compound & space group & functional & conduction-band effective mass [m₀] \\
\hline
monoclinic Lu$_2$O$_7$Zr$_2$ & #12 & r²SCAN & 0.51 \\
trigonal Rb$_3$LiCu$_2$F$_9$ & P-3m1 & r²SCAN & 18.00 \\
monoclinic AgF$_6$Ni & #14 & r²SCAN+U & 6.80 \\
GdY15O24 & C2 & r²SCAN & 0.62 \\
tetragonal F$_2$KLi & #129 & r²SCAN & 0.63 \\
monoclinic Hf$_2$N$_2$O & #12 & r²SCAN & 0.57 \\
orthorhombic As$_2$CaK$_2$Zn & #72 & r²SCAN+rVV10 & 0.22 \\
LiLaSiO4 & P21/c & r²SCAN & 0.91 \\
triclinic FrNiO$_8$Se$_2$ & #2 & r²SCAN+U & 8.30 \\
tetragonal CuNaO$_2$Rb$_4$Se & #123 & r²SCAN+rVV10 & 0.54 \\
monoclinic rubidium dichromate (Rb$_2$Cr$_2$O$_7$) & #15 & r²SCAN & 18.00 \\
Fe7O4(PO4)4 & P-1 & r²SCAN+U & 2.80 \\